Computed values

amorphous form of InGaZnO₄, O atom (bonded to 1 In and 3 Zn; 3.15 Å from the defect) at interstitial H (charge -1; as H on metal; nearest metals Zn at 1.7 Å, Zn at 1.7 Å, Ga at 2.8 Å, Zn at 3.4 Å and Ga at 3.5 Å); HSE06 on r2SCAN geometries (remark: such values missed their lab check; a learned potential made the glass; usually not the lowest form at this charge; includes a lasting rearrangement of the glass); quadrupole coupling C_Q of ¹⁷O -2.94 MHz